DD-r²SCAN gives the Ge interstitial in diamond cubic Si (#227) (net spin 1 μB at charge +1 and 0 μB at charge 0, in a metastable form at charge 0) (remark: one charge is never the lowest (negative U); the carrier changes its orbital on the way; one vibration describes it poorly; from an extrapolated curve; such barriers missed their lab check, and real ones can be far lower) a classical electron capture barrier at charge +1 from the configuration coordinate diagram of 0.06 eV.